DFT results

PtRhF6 (P-1) was studied in DFT-r2SCAN, where its phonon free energy at 50 K equals 56 meV atom⁻¹, its phonon free energy at 100 K equals 54 meV atom⁻¹, its phonon free energy at 200 K equals 42 meV atom⁻¹, its phonon free energy at 298 K equals 23 meV atom⁻¹, its phonon free energy at 600 K equals -75 meV atom⁻¹ and its phonon free energy at 1000 K equals -262 meV atom⁻¹. TlSc2F7 (Cmmm, #65) was studied in DFT-r2SCAN, where its phonon free energy at 50 K equals 47 meV atom⁻¹, its phonon free energy at 100 K equals 44 meV atom⁻¹, its phonon free energy at 200 K equals 28 meV atom⁻¹, its phonon free energy at 298 K equals 4 meV atom⁻¹, its phonon free energy at 600 K equals -110 meV atom⁻¹ and its phonon free energy at 1000 K equals -319 meV atom⁻¹. Within r2SCAN+rVV10, SrCuBi (P63/mmc, #194) is found to have a phonon free energy at 50 K of 18 meV atom⁻¹, a phonon free energy at 100 K of 10 meV atom⁻¹, a phonon free energy at 200 K of -19 meV atom⁻¹, a phonon free energy at 298 K of -61 meV atom⁻¹, a phonon free energy at 600 K of -232 meV atom⁻¹ and a phonon free energy at 1000 K of -520 meV atom⁻¹. Within DFT-r2SCAN, DyMoO4Cl (C2/m, #12) is found to have a phonon free energy at 50 K of 61 meV atom⁻¹, a phonon free energy at 100 K of 59 meV atom⁻¹, a phonon free energy at 200 K of 45 meV atom⁻¹, a phonon free energy at 298 K of 23 meV atom⁻¹, a phonon free energy at 600 K of -81 meV atom⁻¹ and a phonon free energy at 1000 K of -274 meV atom⁻¹. Dy2CdTe4 (Fd-3m, #227) was studied in r2SCAN+rVV10, where its phonon free energy at 50 K equals 16 meV atom⁻¹, its phonon free energy at 100 K equals 8 meV atom⁻¹, its phonon free energy at 200 K equals -23 meV atom⁻¹, its phonon free energy at 298 K equals -66 meV atom⁻¹, its phonon free energy at 600 K equals -243 meV atom⁻¹ and its phonon free energy at 1000 K equals -538 meV atom⁻¹. hexagonal Ba3YIr2O9 was studied in DFT-r2SCAN, where its phonon free energy at 50 K equals 54 meV atom⁻¹, its phonon free energy at 100 K equals 51 meV atom⁻¹, its phonon free energy at 200 K equals 37 meV atom⁻¹, its phonon free energy at 298 K equals 15 meV atom⁻¹, its phonon free energy at 600 K equals -91 meV atom⁻¹ and its phonon free energy at 1000 K equals -288 meV atom⁻¹. MgGa2SnN4 (I-42m) was studied in DFT-r2SCAN, where its phonon free energy at 50 K equals 75 meV atom⁻¹, its phonon free energy at 100 K equals 74 meV atom⁻¹, its phonon free energy at 200 K equals 67 meV atom⁻¹, its phonon free energy at 298 K equals 53 meV atom⁻¹, its phonon free energy at 600 K equals -23 meV atom⁻¹ and its phonon free energy at 1000 K equals -179 meV atom⁻¹. ordered CdGe0.5Si0.5As2 (I-4, #82) was studied in r2SCAN+rVV10, where its phonon free energy at 50 K equals 32 meV atom⁻¹, its phonon free energy at 100 K equals 27 meV atom⁻¹, its phonon free energy at 200 K equals 7 meV atom⁻¹, its phonon free energy at 298 K equals -25 meV atom⁻¹, its phonon free energy at 600 K equals -163 meV atom⁻¹ and its phonon free energy at 1000 K equals -405 meV atom⁻¹. Ba2AgBi (Fm-3m) was studied in r2SCAN+rVV10, where its phonon free energy at 50 K equals 9 meV atom⁻¹, its phonon free energy at 100 K equals -3 meV atom⁻¹, its phonon free energy at 200 K equals -44 meV atom⁻¹, its phonon free energy at 298 K equals -96 meV atom⁻¹, its phonon free energy at 600 K equals -303 meV atom⁻¹ and its phonon free energy at 1000 K equals -637 meV atom⁻¹. Ba2Cu2O5 (Pna21, #33) was studied in DFT-r2SCAN, where its phonon free energy at 50 K equals 56 meV atom⁻¹, its phonon free energy at 100 K equals 53 meV atom⁻¹, its phonon free energy at 200 K equals 40 meV atom⁻¹, its phonon free energy at 298 K equals 18 meV atom⁻¹, its phonon free energy at 600 K equals -87 meV atom⁻¹ and its phonon free energy at 1000 K equals -282 meV atom⁻¹. CaMg5Bi4 (P-3m1, #164) was studied in r2SCAN+rVV10, where its phonon free energy at 50 K equals 24 meV atom⁻¹, its phonon free energy at 100 K equals 18 meV atom⁻¹, its phonon free energy at 200 K equals -7 meV atom⁻¹, its phonon free energy at 298 K equals -44 meV atom⁻¹, its phonon free energy at 600 K equals -199 meV atom⁻¹ and its phonon free energy at 1000 K equals -465 meV atom⁻¹. norsethite barium magnesium carbonate (R-3c, #167) was studied in DFT-r2SCAN, where its phonon free energy at 50 K equals 101 meV atom⁻¹, its phonon free energy at 100 K equals 99 meV atom⁻¹, its phonon free energy at 200 K equals 88 meV atom⁻¹, its phonon free energy at 298 K equals 71 meV atom⁻¹, its phonon free energy at 600 K equals -11 meV atom⁻¹ and its phonon free energy at 1000 K equals -169 meV atom⁻¹. Within r2SCAN+U, HfV2O6 (C2/m, #12) is found to have a phonon free energy at 50 K of 73 meV atom⁻¹, a phonon free energy at 100 K of 71 meV atom⁻¹, a phonon free energy at 200 K of 63 meV atom⁻¹, a phonon free energy at 298 K of 47 meV atom⁻¹, a phonon free energy at 600 K of -35 meV atom⁻¹ and a phonon free energy at 1000 K of -199 meV atom⁻¹. Nb2Co2GaSb (I-42d) was studied in DFT-r2SCAN, where its phonon free energy at 50 K equals 38 meV atom⁻¹, its phonon free energy at 100 K equals 36 meV atom⁻¹, its phonon free energy at 200 K equals 22 meV atom⁻¹, its phonon free energy at 298 K equals -2 meV atom⁻¹, its phonon free energy at 600 K equals -118 meV atom⁻¹ and its phonon free energy at 1000 K equals -331 meV atom⁻¹. Within DFT-r2SCAN, olivine-type CaMgGeO4 is found to have a phonon free energy at 50 K of 70 meV atom⁻¹, a phonon free energy at 100 K of 69 meV atom⁻¹, a phonon free energy at 200 K of 62 meV atom⁻¹, a phonon free energy at 298 K of 48 meV atom⁻¹, a phonon free energy at 600 K of -32 meV atom⁻¹ and a phonon free energy at 1000 K of -193 meV atom⁻¹. Within DFT-r2SCAN, Cs2Pb(NO3)2Cl2 (I41/amd, #141) is found to have a phonon free energy at 50 K of 70 meV atom⁻¹, a phonon free energy at 100 K of 64 meV atom⁻¹, a phonon free energy at 200 K of 42 meV atom⁻¹, a phonon free energy at 298 K of 11 meV atom⁻¹, a phonon free energy at 600 K of -118 meV atom⁻¹ and a phonon free energy at 1000 K of -342 meV atom⁻¹. VO (Pmmn) was studied in r2SCAN+U, where its phonon free energy at 50 K equals 65 meV atom⁻¹, its phonon free energy at 100 K equals 64 meV atom⁻¹, its phonon free energy at 200 K equals 57 meV atom⁻¹, its phonon free energy at 298 K equals 44 meV atom⁻¹, its phonon free energy at 600 K equals -35 meV atom⁻¹ and its phonon free energy at 1000 K equals -196 meV atom⁻¹. Within r2SCAN+rVV10, Ag3TaSe3S (R3m, #160) is found to have a phonon free energy at 50 K of 25 meV atom⁻¹, a phonon free energy at 100 K of 18 meV atom⁻¹, a phonon free energy at 200 K of -8 meV atom⁻¹, a phonon free energy at 298 K of -46 meV atom⁻¹, a phonon free energy at 600 K of -204 meV atom⁻¹ and a phonon free energy at 1000 K of -473 meV atom⁻¹. Hf2ZrPd4Sb4 (I-42m, #121) was studied in DFT-r2SCAN, where its phonon free energy at 50 K equals 26 meV atom⁻¹, its phonon free energy at 100 K equals 21 meV atom⁻¹, its phonon free energy at 200 K equals 0.0 meV atom⁻¹, its phonon free energy at 298 K equals -33 meV atom⁻¹, its phonon free energy at 600 K equals -178 meV atom⁻¹ and its phonon free energy at 1000 K equals -430 meV atom⁻¹. Within DFT-r2SCAN, Ba3Hf2TiO9 (P-3m1, #164) is found to have a phonon free energy at 50 K of 54 meV atom⁻¹, a phonon free energy at 100 K of 52 meV atom⁻¹, a phonon free energy at 200 K of 40 meV atom⁻¹, a phonon free energy at 298 K of 19 meV atom⁻¹, a phonon free energy at 600 K of -83 meV atom⁻¹ and a phonon free energy at 1000 K of -275 meV atom⁻¹. Within DFT-r2SCAN, Cu2MnGeS4 (I-42m, #121) is found to have a phonon free energy at 50 K of 38 meV atom⁻¹, a phonon free energy at 100 K of 35 meV atom⁻¹, a phonon free energy at 200 K of 18 meV atom⁻¹, a phonon free energy at 298 K of -9 meV atom⁻¹, a phonon free energy at 600 K of -132 meV atom⁻¹ and a phonon free energy at 1000 K of -355 meV atom⁻¹. Within DFT-r2SCAN, VCoAs (Pnma, #62) is found to have a phonon free energy at 50 K of 41 meV atom⁻¹, a phonon free energy at 100 K of 40 meV atom⁻¹, a phonon free energy at 200 K of 28 meV atom⁻¹, a phonon free energy at 298 K of 6 meV atom⁻¹, a phonon free energy at 600 K of -103 meV atom⁻¹ and a phonon free energy at 1000 K of -305 meV atom⁻¹. Within r2SCAN+rVV10, Cu2WTe4 (P-42m, #111) is found to have a phonon free energy at 50 K of 23 meV atom⁻¹, a phonon free energy at 100 K of 16 meV atom⁻¹, a phonon free energy at 200 K of -10 meV atom⁻¹, a phonon free energy at 298 K of -47 meV atom⁻¹, a phonon free energy at 600 K of -206 meV atom⁻¹ and a phonon free energy at 1000 K of -477 meV atom⁻¹. BaSc2S4 (Pnma, #62) was studied in DFT-r2SCAN, where its phonon free energy at 50 K equals 37 meV atom⁻¹, its phonon free energy at 100 K equals 35 meV atom⁻¹, its phonon free energy at 200 K equals 20 meV atom⁻¹, its phonon free energy at 298 K equals -6 meV atom⁻¹, its phonon free energy at 600 K equals -125 meV atom⁻¹ and its phonon free energy at 1000 K equals -343 meV atom⁻¹. Sm4Si2O7S3 (I41/amd) was studied in DFT-r2SCAN, where its phonon free energy at 50 K equals 67 meV atom⁻¹, its phonon free energy at 100 K equals 65 meV atom⁻¹, its phonon free energy at 200 K equals 53 meV atom⁻¹, its phonon free energy at 298 K equals 34 meV atom⁻¹, its phonon free energy at 600 K equals -60 meV atom⁻¹ and its phonon free energy at 1000 K equals -240 meV atom⁻¹. TiSn2O4 (P42/mbc) was studied in DFT-r2SCAN, where its phonon free energy at 50 K equals 56 meV atom⁻¹, its phonon free energy at 100 K equals 54 meV atom⁻¹, its phonon free energy at 200 K equals 41 meV atom⁻¹, its phonon free energy at 298 K equals 20 meV atom⁻¹, its phonon free energy at 600 K equals -81 meV atom⁻¹ and its phonon free energy at 1000 K equals -272 meV atom⁻¹. Na2Pr4O2Cl9 (P21/m, #11) was studied in DFT-r2SCAN, where its phonon free energy at 50 K equals 31 meV atom⁻¹, its phonon free energy at 100 K equals 27 meV atom⁻¹, its phonon free energy at 200 K equals 6 meV atom⁻¹, its phonon free energy at 298 K equals -25 meV atom⁻¹, its phonon free energy at 600 K equals -163 meV atom⁻¹ and its phonon free energy at 1000 K equals -406 meV atom⁻¹. DyCuS2 (Pnma, #62) was studied in DFT-r2SCAN, where its phonon free energy at 50 K equals 32 meV atom⁻¹, its phonon free energy at 100 K equals 27 meV atom⁻¹, its phonon free energy at 200 K equals 7 meV atom⁻¹, its phonon free energy at 298 K equals -23 meV atom⁻¹, its phonon free energy at 600 K equals -160 meV atom⁻¹ and its phonon free energy at 1000 K equals -400 meV atom⁻¹. Within DFT-r2SCAN, PrAsO4 (I41/a) is found to have a phonon free energy at 50 K of 71 meV atom⁻¹, a phonon free energy at 100 K of 70 meV atom⁻¹, a phonon free energy at 200 K of 61 meV atom⁻¹, a phonon free energy at 298 K of 44 meV atom⁻¹, a phonon free energy at 600 K of -41 meV atom⁻¹ and a phonon free energy at 1000 K of -208 meV atom⁻¹. Ba3Rh2MoO9 (P63/mmc, #194) was studied in DFT-r2SCAN, where its phonon free energy at 50 K equals 60 meV atom⁻¹, its phonon free energy at 100 K equals 58 meV atom⁻¹, its phonon free energy at 200 K equals 46 meV atom⁻¹, its phonon free energy at 298 K equals 27 meV atom⁻¹, its phonon free energy at 600 K equals -70 meV atom⁻¹ and its phonon free energy at 1000 K equals -254 meV atom⁻¹. Within DFT-r2SCAN, Mn3Fe2Ge3 (P63/mcm) is found to have a phonon free energy at 50 K of 34 meV atom⁻¹, a phonon free energy at 100 K of 31 meV atom⁻¹, a phonon free energy at 200 K of 15 meV atom⁻¹, a phonon free energy at 298 K of -13 meV atom⁻¹, a phonon free energy at 600 K of -138 meV atom⁻¹ and a phonon free energy at 1000 K of -363 meV atom⁻¹. Within DFT-r2SCAN, Cd2P3I (C2/c, #15) is found to have a phonon free energy at 50 K of 35 meV atom⁻¹, a phonon free energy at 100 K of 30 meV atom⁻¹, a phonon free energy at 200 K of 8 meV atom⁻¹, a phonon free energy at 298 K of -24 meV atom⁻¹, a phonon free energy at 600 K of -163 meV atom⁻¹ and a phonon free energy at 1000 K of -407 meV atom⁻¹.